Calculated properties

Calculations on Mo on Si's site in 4H-SiC in P63mc (4H polytype, quasi-cubic (k) Si site, charge +2, no free-carrier scattering, 1e20 defects/cm³) with PBEsol (partly with r²SCAN force constants) + T-matrix and Boltzmann transport (remark: the same calculation in r2SCAN missed its lab check on dopants that give free carriers; the defect's scattering is probably a little low; from a small supercell, whose images affect the defect strongly) yield an average phonon-defect scattering rate at 2 THz of 0.98 ns⁻¹, an average phonon-defect scattering rate at 3 THz of 8.1 ns⁻¹, an average phonon-defect scattering rate at 4 THz of 110 ns⁻¹, an average phonon-defect scattering rate at 6 THz of 240 ns⁻¹, an average phonon-defect scattering rate at 8 THz of 100 ns⁻¹ and an average phonon-defect scattering rate at 12 THz of 95 ns⁻¹.
With HSE06 (partly with r²SCAN force constants) + T-matrix and Boltzmann transport, we obtain for Nb on Hf's site in monoclinic HfO2 in P21/c (charge +1, no free-carrier scattering, 1e20 defects/cm³) (remark: the same calculation in r2SCAN missed its lab check on dopants that give free carriers; the defect's scattering is probably a little low; the host's anharmonic force constants fit less well than usual) an average phonon-defect scattering rate at 1.5 THz of 0.52 ns⁻¹, an average phonon-defect scattering rate at 2 THz of 1.6 ns⁻¹, an average phonon-defect scattering rate at 3 THz of 8.8 ns⁻¹, an average phonon-defect scattering rate at 4 THz of 25 ns⁻¹, an average phonon-defect scattering rate at 6 THz of 47 ns⁻¹ and an average phonon-defect scattering rate at 8 THz of 85 ns⁻¹.